Crystal  Case  Functional  Remark  Activation free energy at 25 °C (largest rise from the reactants or any earlier minimum) [kJ mol⁻¹]  Common logarithm of the transition-state theory (TST) rate per bond per second with 1 molar pre-associated etchant at 25 °C
aqueous HF + H3PO4 etch step that breaks the Si-N bond of the SiCN model cluster Si(CH3)2(NH2)-NHSiH3  3 further explicit waters, etchant at 1 mol/L, its parts already together, associative path  r²SCAN-D4/SMD//B3LYP-D4  this method missed its lab check; ωB97M-V's Si-N barriers are far below those from measured etch rates  32.4  7.1